optB88-vdW//r2SCAN+rVV10 predicts that the reaction MoO2Cl2 → MoO2Cl* + Cl* at a full inhibitor layer of methanesulfonic acid (bound by MeSO3H → CH3SO3* + ½ H2; 5.9 per nm²), less one molecule per cell, on Mo (110), bare (1.54 nm² cell) (remark: not checked against measurements; the inhibitors move aside, over an unknown barrier; the reference layer relaxed to a lower form) has a reaction energy from the separated reactants to the adsorbed products of -0.75 eV.
optB88-vdW//r2SCAN+rVV10 gives the reaction [C4H9S]* + AlCl3 → Cl* + [C4H9S]AlCl2* at a full inhibitor layer of butanethiol (bound by BuSH → C4H9S* + ½ H2; 6.1 per nm²), less one molecule per cell, on Cu (111), bare (1.48 nm² cell) (remark: not checked against measurements) a reaction energy from the separated reactants to the adsorbed products of -1.05 eV and an E(separated products) − E(separated reactants) of 1.06 eV.
r2SCAN+rVV10//rev-vdW-DF2 predicts that the reaction Me-amd* → CH3NC(CH2)NCH3* + H* on Ru(10-11) (Me-amd: N,N'-dimethylacetamidinate) (remark: not checked against measurements) has a ΔEr (each adsorbed species calculated separately) of -0.24 eV.
rev-vdW-DF2//r2SCAN+rVV10 gives the reaction CH3* + H* → CH2* + H2(g) (elimination from an adsorbed fragment; the group's H leaves with the other site's H) at two bonded surface atoms (Ga-CH3 and N-H) on otherwise clean GaN(10-10) (1.32 nm² cell) (remark: not checked against measurements) a reaction energy to separated products at the most favorable site found of 2.42 eV.
r2SCAN+rVV10 predicts that the reaction [S]* + HfCp2Me2 → Me* + [S]Hf(C5H5)2Me* (HfCp2Me2 = bis(cyclopentadienyl)dimethylhafnium) at a full inhibitor layer of butanethiol (bound by BuSH → C4H9* + S* + ½ H2; 2.7 per nm²) on W (110), bare (1.48 nm² cell) (remark: not checked against measurements) has a reaction energy from the separated reactants to the adsorbed products of 0.80 eV.
optB88-vdW//rev-vdW-DF2 gives loss of one H atom from adsorbed CHCHNH to the surface, forming CHCHN* and H*, on Si-terminated NiSi2(111) (remark: not checked against measurements) a ΔEr (each adsorbed species calculated separately) of 0.56 eV.
r2SCAN+rVV10 predicts that the reaction [C2H5O]* + Mo(NtBu)2(NMe2)2 → NMe2* + [C2H5O]Mo(NtBu)2(NMe2) (Mo(NtBu)2(NMe2)2 = bis(tert-butylimido)bis(dimethylamido)molybdenum) at a full inhibitor layer of ethanol (bound by EtOH + OH* → C2H5O* + H2O; 5.4 per nm²), less one molecule per cell, on a-Al2O3 with a surface OH coverage of 7.2 per nm² (1.11 nm² cell) (remark: not checked against measurements; in the adsorbed product the ligand only bridges to the surface; one patch of a glass that a learned potential made; the slab has a lower form) has a reaction energy from the separated reactants to the adsorbed products of 0.26 eV.
RPBE//r2SCAN+rVV10 predicts that the etch step (*Ge)2(*SiCl)SiCl → the surface without it + SiCl2(g) (SiCl2 leaving, with its neighbour's Cl; Ge in place of two of the site's Si neighbours) on Si(100)-(2×1):Cl with one Cl on each dimer atom (1.18 nm² cell) (remark: r2SCAN+rVV10 missed its lab check on desorption; for the first to leave a perfect terrace) has an E_rxn to the isolated products of 3.54 eV and a reaction energy of the product desorption step of -0.41 eV.
rev-vdW-DF2 on r2SCAN+rVV10 geometries gives the reaction Si-O + H2 → Si-H + H-O of one molecule with one Si-O bond in HfSiO4 in non-crystalline form (mean over 3 typical bonds) (remark: the same calculation in r2SCAN+rVV10 missed its lab check on reaction energies; a learned potential made the glass; the search is unsure in glasses with a metal; at some sites the attacked bond doesn't fully break) a reaction energy relative to the gas-phase molecule and the pristine glass (negative = exothermic) of 1.45 eV.
PBE0-D3(BJ) on r2SCAN+rVV10 geometries predicts that the reaction Al-O + H2O → Al-OH + H-O of one molecule with one Al-O bond in amorphous MgAl2O4 (lowest found in a search over such bonds) (remark: the same calculation in r2SCAN+rVV10 missed its lab check on reaction energies; a learned potential made the glass; the search is unsure in glasses with a metal; the attacked bond doesn't fully break; includes a lasting rearrangement of the glass) has a reaction energy relative to the gas-phase molecule and the pristine glass (negative = exothermic) of -1.25 eV.
r2SCAN on r2SCAN+rVV10 geometries gives the reaction Si-H + CH3OH → Si-OCH3 + H2 of one molecule with one Si-H bond in a-SiN:H with 20 at.% H (Si44N62H26 model) (lowest found in a search over such bonds) (remark: the same calculation in r2SCAN+rVV10 missed its lab check on reaction energies; the glass is a bond-switching model) a reaction energy (relative to the gas-phase molecule and pristine glass, by-product in the gas phase, negative if exothermic) of -1.24 eV.
RPBE//rev-vdW-DF2 predicts that the splitting of an AlI adsorbate into aluminum and iodine adatoms on the Al3Ta(110) face terminated by its aluminum layer (remark: this method puts whole depositions too far uphill; the surface itself rearranges) has a ΔEr (each adsorbed species calculated separately) of -0.38 eV.
optB88-vdW//rev-vdW-DF2 gives CH3CH2CH3* → CH3CH2CH2* + H* on Co(0001) (remark: not checked against measurements) a ΔEr (each adsorbed species calculated separately) of 0.16 eV.
rev-vdW-DF2 predicts that CH2N(CH2)CHC* dissociation to CH2N(CH)CHC* + H* on Ni-terminated δ-Ni2Si(100) (cell axes ordered b < a < c) (remark: not checked against measurements) has a ΔEr (each adsorbed species calculated separately) of 0.55 eV.
rev-vdW-DF2 gives the fragmentation of adsorbed Ru(CO)5 into Ru(CO)4 and CO adspecies on Al-terminated RuAl(100) (remark: this method puts whole depositions too far uphill) a ΔEr (each adsorbed species calculated separately) of -0.32 eV.
ωB97M-V//r2SCAN+rVV10 predicts that the reaction C6H15OSi* + H* → C6H16OSi at a full inhibitor layer of butyl(dimethylamino)dimethylsilane (bound by SiMe2(nBu)(NMe2) + H* → SiC6H15* + C2H7N; 2.5 per nm²) on a-HfO2 with a surface OH coverage of 6.7 per nm² (1.19 nm² cell) (remark: r2SCAN+rVV10 missed its lab check on layers' densities and losses; one patch of a glass that a learned potential made) has a reaction energy with products adsorbed of 0.25 eV.